Compound, Space group, Case, Functional, Remark, Formation energy per step-edge period [meV], E_step per unit length [meV/Å]
Co, P63/mmc, "[-12-10] step (for a miscut toward (0001)) on the (10-11) surface, one-layer step derived from non-reconstructed vicinal (10-12), 5.5 Å terraces capped by a narrowly spaced plane pair, second most energetically favorable edge termination at the PBEsol level, its lowest-coordination site being Co with 7 nearest neighbors", LDA on rescaled PBEsol geometries, "the same calculation in r2SCAN+rVV10 missed its lab check; depends on the convention for the terraces' area, here their perpendicular projection", 322, 132.4